First-principles data

trigonal B₂O₃ (P3₁21) by r²SCAN -> formation energy -2.50 eV/atom [lab value: B2O3 (amorphous): formation enthalpy = -1245.2 kJ/mol (298 K)]
rhombohedral AlZnSbTe (R3m) by HSE06 -> computed least direct gap 2.00 eV, density 4.86 g/cm³, energy above competing phases 11 meV/atom
cubic SnAuLi₂ (111) surface (F-43m) by r²SCAN -> surface energy 0.61 J/m2
trigonal W₂AlTlO₈ (P-3m1) by r²SCAN+rVV10 -> volume 16.1 Å³/atom
tetragonal BeZnSe₂ (I-42d) by DD-r²SCANH with spin-orbit coupling -> excess of the least direct gap over the band gap by DD-r2SCANH 0.00 eV
cubic Nb₂O₃F₃ (I2₁3) by r²SCAN+rVV10 -> spin polarisation of the current, negative for the minority spin 100 %, root-mean-square Fermi velocity 3.96 10⁵ m/s, lowest plasma frequency of any direction 2.25 eV, resistivity times mean free path 39.8 10⁻¹⁶ Ω m², resistivity times mean free path, along the best axis 39.8 10⁻¹⁶ Ω m², resistivity times mean free path, along the worst axis 39.8 10⁻¹⁶ Ω m²
tetragonal Mg₄CuO₅ (I4/m) by r²SCAN+U+rVV10 -> magnetic moment 0.00 μB/atom
Lu2Au3Al5 (Cmc21) by phonons alone in r²SCAN, at 300 K -> mean free path of electrons at 300 K in r2SCAN 10.3 nm
rhombohedral CoAlB₂O₆ (01-12) surface (R-3), spin-unpolarized by r²SCAN -> surface energy 1.80 J/m2
L12 Ni3Pt (Pm-3m) by r²SCAN -> magnetic moment 0.72 μB/atom [lab value: saturation moment per atom = 0.38 μB (Cu3Au type (L1_2), ordered, annealed, ordered; extrapolated to 0 K)]
hexagonal TaDyN₂ (P6₃/mmc) by HSE06 (remark: 4f levels left out) -> computed band gap 0.00 eV
LaOSe (I41/acd), (001) surface by r²SCAN -> surface energy 0.54 J/m2
tetragonal Cd₄BaLi₂ (I4/mmm) by r²SCAN -> volume 24.6 Å³/atom
Ta10Ga5GeC2 (Amm2), (010) surface by r²SCAN -> surface energy 2.39 J/m2
TiNb2C3 (Immm) by r²SCAN -> formation energy -0.78 eV/atom
trigonal TaDyN₂Se (P3m1) by r²SCAN with independent particles and G0W0's gap, at 589 nm (remark: 4f levels left out) -> birefringence at 589 nm, if that lies below the direct gap 0.134, refractive index at 589 nm, if that lies below the direct gap 3.26
orthorhombic SnAgPdMg₂Sb (Pmm2) by r²SCAN+rVV10 -> bulk modulus 77 GPa
tetragonal InNb₂Zr₂ (P4/nmm) by anisotropic Eliashberg theory in r²SCAN -> superconducting temperature by anisotropic Eliashberg theory in r2SCAN 10.7 K
α-Mg₃Sb₂ by AMSET without the carriers' screening of phonons (r²SCAN's bands fitted to HSE06's, with spin-orbit coupling) -> mobility of holes at 600 K by AMSET 38 cm²/(V s), peak power factor with holes at 600 K by AMSET 5.8 μW/(cm K²), Seebeck coefficient with 10¹⁹ holes per cm³ at 600 K by AMSET 268 μV/K, peak figure of merit with holes at 600 K for an assumed lattice 0.27, mobility of holes at 600 K by AMSET along the second-best axis 13 cm²/(V s), rate at which polar phonons scatter holes in the pure crystal at 600 K 135.1 per ps
monoclinic LaLuB₂O₆ (P2₁/m) by r²SCAN -> formation energy -3.29 eV/atom
tetragonal Ir₃Rh₂Fe₃ (001) surface (P4/mmm) by r²SCAN -> surface energy 2.67 J/m2
orthorhombic SnCdO₃ by r²SCAN -> magnetic moment 0.00 μB/atom
rhombohedral TiIn₂CdO₆ (R3) by HSE06 -> computed band gap 3.81 eV
orthorhombic CdCu₂SiTe₂Se₂ (Fmm2) by r²SCAN with independent particles and HSE06's gap -> spread of the onset of absorption between polarisations 0.12 eV, electronic permittivity by independent particles 8.74, limiting solar efficiency of a film 500 nm thick 29.5 %, absorption coefficient at 589 nm 7.37 per μm